Calculations on a Zn atom (neighbours O at 1.95, 1.97 and 2.04 Å; H at 1.71 Å; nearest metal Zn at 2.89 Å; 1.71 Å from the defect) at an O vacancy holding one H (charge -1; as H on metal; the missing O was bonded to 2 In and 2 Zn; nearest metals Zn at 1.9 Å, In at 2.1 Å, In at 2.3 Å, Zn at 2.7 Å and Zn at 3.2 Å) in amorphous In-Zn oxide (In:Zn = 1:2) with DFT-r2SCAN (remark: such values missed their lab check; a learned potential made the glass; it may ionize in a larger cell; metals trap two of the electrons, and in HSE06 such forms are almost never as stable as charge +1) yield a C_Q (e²qQ/h) of ⁶⁷Zn of 23.2 MHz and an EFG asymmetry parameter η of 0.61.
With LAK on r2SCAN geometries, we obtain for a Zn atom (bonded to 4 O; 3.92 Å from the defect) at interstitial H (charge -1; as a hydroxyl; nearest metals Ga at 2.4 Å, Zn at 2.4 Å, Zn at 2.8 Å, Zn at 3.0 Å and Zn at 3.1 Å) in amorphous gallium-zinc oxide (1:5 Ga:Zn) (remark: such values missed their lab check; a learned potential made the glass; metals trap two of the electrons, and in HSE06 such forms are almost never as stable as charge +1; includes a lasting rearrangement of the glass; the sign means little, as η is near 1) a C_Q (e²qQ/h) of ⁶⁷Zn of 17.4 MHz.
With HSE06 on r2SCAN geometries, we obtain for a Zn atom (bonded to 5 O; 3.64 Å from the defect) at an O vacancy (charge 0; the missing O was bonded to 3 In; nearest metals In at 1.8 Å, In at 2.0 Å, In at 2.5 Å, Zn at 3.4 Å and Ga at 3.5 Å) in amorphous In-Ga-Zn oxide (In:Ga:Zn = 2:3:1) (remark: such values missed their lab check; a learned potential made the glass) a C_Q (e²qQ/h) of ⁶⁷Zn of 9.1 MHz.
With LAK on r2SCAN geometries, we obtain for a Zn atom (bonded to 4 O and 1 H; to 4 O without the defect; 1.78 Å from the defect) at an O vacancy with one H 2.7 Å away (charge -1; as H on metal; the missing O was bonded to 4 Zn; the metals nearest to the vacant site are Zn at 1.6 Å, Zn at 1.7 Å, Zn at 1.7 Å, Zn at 2.8 Å and Zn at 3.1 Å) in amorphous indium-zinc oxide (1:5 In:Zn) (remark: such values missed their lab check; a learned potential made the glass; metals trap two of the electrons, and in HSE06 such forms are almost never as stable as charge +1) a C_Q (e²qQ/h) of ⁶⁷Zn of 8.1 MHz.
Calculations on a Zn atom (bonded to 3 O and 1 H; to 4 O without the defect; 1.76 Å from the defect) at an O vacancy holding two H (charge 0; as two H on metals; the missing O was bonded to 1 Ga and 3 Zn; nearest metals Ga at 1.6 Å, Zn at 2.1 Å, Zn at 2.2 Å, Zn at 2.7 Å and Zn at 3.4 Å) in amorphous In-Ga-Zn oxide (In:Ga:Zn = 1:3:6) with LAK on r2SCAN geometries (remark: such values missed their lab check; a learned potential made the glass) yield a C_Q (e²qQ/h) of ⁶⁷Zn of -24.7 MHz.
Calculations on a Zn atom (bonded to 5 O; 3.76 Å from the defect) at an O vacancy with one H 3.0 Å away (charge -1; as H on metal; the missing O was bonded to 1 Ga and 2 Zn; the metals nearest to the vacant site are Ga at 1.6 Å, Zn at 1.7 Å, Zn at 2.0 Å, Zn at 3.0 Å and Zn at 3.2 Å) in amorphous phase of In-Ga-Zn-O with 5:1:3 cation stoichiometry with DFT-r2SCAN (remark: such values missed their lab check; a learned potential made the glass; it may ionize in a larger cell; metals trap two of the electrons, and in HSE06 such forms are almost never as stable as charge +1) yield a C_Q (e²qQ/h) of ⁶⁷Zn of 19.2 MHz and an EFG asymmetry parameter η of 0.23.
With HSE06 on r2SCAN geometries, we obtain for a Zn atom (bonded to 4 O; 2.49 Å from the defect) at interstitial H (charge +1; as a hydroxyl; nearest metals Zn at 2.5 Å, Zn at 2.5 Å, Zn at 2.5 Å, Zn at 2.8 Å and Zn at 2.8 Å) in amorphous gallium-zinc oxide (1:2 Ga:Zn) (remark: such values missed their lab check; a learned potential made the glass) a C_Q (e²qQ/h) of ⁶⁷Zn of 18.5 MHz.
With r2SCAN with semicore states, we obtain for a Zn atom (bonded to 4 O at 1.91 to 2.13 Å) in amorphous phase of In-Ga-Zn-O with 5:1:6 cation stoichiometry (melt-quench model no. 7, without defects) (remark: such values missed their lab check; a learned potential made the glass) a C_Q (e²qQ/h) of ⁶⁷Zn of 19.2 MHz.
With DFT-r2SCAN, we obtain for a Zn atom (bonded to 4 O; 3.75 Å from the defect) at an O vacancy (charge 0; the missing O was bonded to 2 In and 2 Zn; nearest metals In at 1.3 Å, Zn at 2.1 Å, In at 2.4 Å, Zn at 3.1 Å and Zn at 3.1 Å) in amorphous phase of In-Ga-Zn-O with 2:1:3 cation stoichiometry (remark: such values missed their lab check; a learned potential made the glass) a C_Q (e²qQ/h) of ⁶⁷Zn of -25.4 MHz and an EFG asymmetry parameter η of 0.34.
Calculations on a Zn atom (bonded to 4 O; 2.51 Å from the defect) at interstitial H (charge -1; as a hydroxyl; nearest metals Zn at 2.3 Å, In at 2.5 Å, Zn at 2.5 Å, In at 2.7 Å and In at 3.0 Å) in amorphous phase of In-Ga-Zn-O with 3:1:1 cation stoichiometry with LAK on r2SCAN geometries (remark: such values missed their lab check; a learned potential made the glass; metals trap two of the electrons, and in HSE06 such forms are almost never as stable as charge +1) yield a C_Q (e²qQ/h) of ⁶⁷Zn of -30.0 MHz.
With DFT-r2SCAN, we obtain for a Zn atom (bonded to 3 O and 1 H; to 4 O without the defect; 1.77 Å from the defect) at an O vacancy holding two H (charge +2; as one H on metal and a hydroxyl; the missing O was bonded to 1 In, 1 Ga and 1 Zn; nearest metals Zn at 1.9 Å, Ga at 2.1 Å, In at 2.9 Å, Ga at 3.3 Å and Ga at 3.3 Å) in amorphous phase of In-Ga-Zn-O with 1:2:1 cation stoichiometry (remark: such values missed their lab check; a learned potential made the glass) a C_Q (e²qQ/h) of ⁶⁷Zn of 14.4 MHz and an EFG asymmetry parameter η of 0.84.
Calculations on a Zn atom (with a share of the trapped electrons; neighbours O at 1.91, 1.95 and 2.02 Å; nearest metal In at 2.60 Å; 2.06 Å from the defect) at an O vacancy with one H 3.1 Å away (charge -1; as H on metal; the missing O was bonded to 2 Ga and 1 Zn; the metals nearest to the vacant site are In at 1.8 Å, Zn at 2.1 Å, Ga at 2.7 Å, In at 3.0 Å and Ga at 3.1 Å) in amorphous In-Ga-Zn oxide (In:Ga:Zn = 1:1:2) with DFT-r2SCAN (remark: such values missed their lab check; a learned potential made the glass; it may ionize in a larger cell; metals trap two of the electrons, and in HSE06 such forms are almost never as stable as charge +1) yield a C_Q (e²qQ/h) of ⁶⁷Zn of 23.6 MHz and an EFG asymmetry parameter η of 0.34.
Calculations on a Zn atom (bonded to 4 O; to 5 O without the defect; 3.83 Å from the defect) at an O vacancy holding two H (charge +2; as one H on metal and a hydroxyl; the missing O was bonded to 2 In and 2 Zn; nearest metals In at 2.1 Å, In at 2.1 Å, Zn at 2.2 Å, Zn at 2.5 Å and Ga at 3.4 Å) in amorphous InGaZnO4 (cooled at 3 K/ps) with LAK on r2SCAN geometries (remark: such values missed their lab check; a learned potential made the glass) yield a C_Q (e²qQ/h) of ⁶⁷Zn of 33.4 MHz.
Calculations on a Zn atom (bonded to 4 O; 2.44 Å from the defect) at an O vacancy (charge +2; the missing O was bonded to 1 Ga and 3 Zn; nearest metals Ga at 2.1 Å, Zn at 2.2 Å, Zn at 2.3 Å, Zn at 2.4 Å and Zn at 3.7 Å) in amorphous gallium-zinc oxide (1:1 Ga:Zn) with LAK on r2SCAN geometries (remark: such values missed their lab check; a learned potential made the glass) yield a C_Q (e²qQ/h) of ⁶⁷Zn of 44.9 MHz.
With LAK on r2SCAN geometries, we obtain for a Zn atom (bonded to 4 O at 1.95 to 2.04 Å) in amorphous gallium-zinc oxide (2:1 Ga:Zn) (melt-quench model no. 7, without defects) (remark: such values missed their lab check; a learned potential made the glass) a C_Q (e²qQ/h) of ⁶⁷Zn of -16.1 MHz.
With r2SCAN with semicore states, we obtain for a Zn atom (bonded to 4 O at 1.97 to 2.08 Å) in amorphous indium-zinc oxide (1:1 In:Zn) (melt-quench model no. 6, without defects) (remark: such values missed their lab check; a learned potential made the glass) a C_Q (e²qQ/h) of ⁶⁷Zn of 33.0 MHz.